{"formula": "(027) Sc7O6N2 surface", "sg": "Cmcm", "xc": "r²SCAN", "surface energy [J/m²]": 1.53}
{"formula": "(110) Ta3Co4Be7B surface", "sg": "Fm-3m", "case": "no spin", "xc": "r²SCAN", "surface energy [J/m²]": 3.06}
{"formula": "(201) SrMgO2 surface", "sg": "Pnma", "xc": "r²SCAN", "surface energy [J/m²]": 1.18}
{"formula": "(131) Ca3Dy2O6 surface", "sg": "C2/m", "xc": "r²SCAN", "surface energy [J/m²]": 0.82}
{"formula": "(20-1) Fe2Pt3Al surface", "sg": "P2/m", "xc": "r²SCAN", "surface energy [J/m²]": 1.73}
{"formula": "(110) Ru2Al2Si surface", "sg": "I4/mmm", "xc": "r²SCAN", "surface energy [J/m²]": 1.62}
{"formula": "Li4CaMg2Si2N6", "sg": "P-1", "case": "(010) surface", "xc": "r²SCAN", "surface energy [J/m²]": 1.30}
{"formula": "Mg13InTe7Se7", "sg": "R3", "case": "(10-11) surface", "xc": "r²SCAN", "remark": "may be polar", "surface energy [J/m²]": 0.53}
{"formula": "(02-21) TiMoC2 surface", "sg": "R3m", "xc": "r²SCAN", "surface energy [J/m²]": 3.23}
{"formula": "(210) Co2MnAl surface", "sg": "Fm-3m", "xc": "r²SCAN", "surface energy [J/m²]": 2.40}
{"formula": "(001) hafnium(IV) nitride surface", "sg": "Pnma", "xc": "r²SCAN", "surface energy [J/m²]": 1.45}
{"formula": "(100) indium tantalate surface", "sg": "I4_1md", "xc": "r²SCAN", "surface energy [J/m²]": 0.88}
{"formula": "(331) HfRuIrIn surface", "sg": "F-43m", "xc": "PBEsol", "surface energy [J/m²]": 2.42}
{"formula": "(100) Zn2ScTi2TaO10 surface", "sg": "Pbcm", "xc": "r²SCAN", "surface energy [J/m²]": 1.08}
{"formula": "(100) ordered Cd1.5Zn0.5Nb2O7 surface", "sg": "C2", "xc": "PBEsol", "surface energy [J/m²]": 1.18}
{"formula": "NbO", "sg": "Pm-3m", "case": "(310) surface", "xc": "r²SCAN", "surface energy [J/m²]": 2.04}
{"formula": "(0001) CsNb3O6 surface", "sg": "R-3", "xc": "r2SCAN+rVV10", "remark": "may be polar", "surface energy [J/m²]": 0.71}
{"formula": "(010) orthorhombic strontium hafnate surface", "sg": "Pnma", "xc": "r²SCAN", "surface energy [J/m²]": 1.32}
{"formula": "(210) TiFeCoAl surface", "sg": "F-43m", "case": "no spin", "xc": "r²SCAN", "surface energy [J/m²]": 3.27}
{"formula": "HfRuSb", "sg": "F-43m", "case": "(100) surface", "xc": "r²SCAN", "surface energy [J/m²]": 1.52}
{"formula": "(001) CaLaSi2 surface", "sg": "Amm2", "xc": "r²SCAN", "surface energy [J/m²]": 0.65}
{"formula": "(001) V5Mn2Ru surface", "sg": "P4/mmm", "xc": "r²SCAN", "surface energy [J/m²]": 2.73}
{"formula": "(170) FeAlB surface", "sg": "Cmcm", "xc": "r²SCAN", "surface energy [J/m²]": 1.33}
{"formula": "(103) Ti3AlGeSi4 surface", "sg": "Cmc2_1", "xc": "r²SCAN", "surface energy [J/m²]": 1.73}
{"formula": "Rb4AsBr3", "sg": "P21", "case": "(011) surface", "xc": "r2SCAN+rVV10", "surface energy [J/m²]": 0.19}
{"formula": "(11-20) HoCuZn2O4 surface", "sg": "P-3m1", "xc": "r²SCAN", "surface energy [J/m²]": 1.06}
{"formula": "(301) Ba4As2Te surface", "sg": "I-42d", "xc": "r2SCAN+rVV10", "surface energy [J/m²]": 0.70}
{"formula": "(102) Sr2PaN3 surface", "sg": "Fddd", "xc": "r2SCAN+rVV10", "surface energy [J/m²]": 1.09}
{"formula": "(20-21) WRu6Si surface", "sg": "P-6m2", "xc": "r²SCAN", "surface energy [J/m²]": 2.61}
{"formula": "(130) Pt2PdSi surface", "sg": "Cmcm", "xc": "r²SCAN", "surface energy [J/m²]": 1.62}
{"formula": "(101) WNiBe surface", "sg": "Imma", "case": "no spin", "xc": "r²SCAN", "surface energy [J/m²]": 3.17}
{"formula": "(010) ordered In0.5Ga0.5As surface", "sg": "Pca2_1", "xc": "r2SCAN+rVV10", "surface energy [J/m²]": 0.71}